First-principles data

cubic In3La (Pm-3m), substitutional barium on the lanthanum site (Ba_La), 1-in-8 replacement by DFT (PBE) => unit cell dimension a 4.828 Å, average of the 12 shortest interatomic distances from the doping site 3.459 Å, volumetric strain based on volume per atom 1.706 %